Simulation summary

1. MnIrGa in I4mm, No. 107: DFT-PBEsol (remark: not the ground state) calculated E$_{gap}$ 0.00 eV
2. MgIn$_{2}$SiO$_{6}$ in R$\bar{3}$, No. 148: MACE-MPA-0 (machine-learned potential) average volume per atom 10.6 Å³/atom